formula & symmetry & case & method & remark & result \\
\hline
hexagonal Os (osmium) & P6$_{3}$/mmc & vacancy-assisted titanium migration, on Os's site, paired with a vacancy of Os & r2SCAN meta-GGA & this method missed its lab check on differences between solutes & intrinsic diffusion activation energy (equilibrium vacancies) 6.38 eV; diffusion activation energy at constant vacancy concentration 3.10 eV \\
hexagonal WC (tungsten carbide) & P$\bar{6}$m2 & vacancy-assisted germanium migration, on W's site, paired with a vacancy of W, rich limits set by the pure elements or spontaneous vacancies, ignoring other compounds & optB86b-vdW on r²SCAN geometries & the same calculation in r2SCAN missed its lab check; diffusion in real samples may be far faster & Q with thermal equilibrium vacancies (W-rich limit) 9.28 eV; Q with thermal equilibrium vacancies (C-rich limit) 8.79 eV \\
cubic RhAl (rhodium aluminide) & Pm$\bar{3}$m & vacancy-assisted potassium migration, on Rh's site, paired with a vacancy of Rh, rich limits set by the pure elements or spontaneous vacancies, ignoring other compounds & PBEsol on r²SCAN geometries & the same calculation in r2SCAN missed its lab check; may not be converged with the cell's size; an upper bound; diffusion in real samples may be far faster & Q with thermal equilibrium vacancies (Rh-rich limit) 5.03 eV; Q with thermal equilibrium vacancies (Al-rich limit) 3.09 eV \\
cubic AuAl$_{2}$ (purple plague) & Fm$\bar{3}$m & vacancy-assisted zirconium migration, on Al's site, paired with a vacancy of Al, rich limits set by the pure elements or spontaneous vacancies, ignoring other compounds & PBEsol on r²SCAN geometries & the same calculation in r2SCAN missed its lab check; diffusion in real samples may be far faster & Q with thermal equilibrium vacancies (Au-rich limit) 1.90 eV; Q with thermal equilibrium vacancies (Al-rich limit) 2.58 eV \\
trigonal V$_{2}$N (divanadium nitride) & P$\bar{3}$1m & vacancy-assisted iron migration, on V's site, paired with a vacancy of V, rich limits set by the pure elements or spontaneous vacancies, ignoring other compounds & r2SCAN meta-GGA & this method missed its lab check; diffusion in real samples may be far faster & Q with thermal equilibrium vacancies (V-rich limit) 5.05 eV; Q with thermal equilibrium vacancies (N-rich limit) 3.41 eV \\
hexagonal TaN (tantalum nitride) & P$\bar{6}$2m & vacancy-assisted tin migration, on Ta's site, paired with a vacancy of Ta, rich limits set by the pure elements or spontaneous vacancies, ignoring other compounds & PBEsol on r²SCAN geometries & the same calculation in r2SCAN missed its lab check; may not be converged with the cell's size; diffusion in real samples may be far faster & Q with thermal equilibrium vacancies (Ta-rich limit) 7.67 eV; Q with thermal equilibrium vacancies (N-rich limit) 4.98 eV \\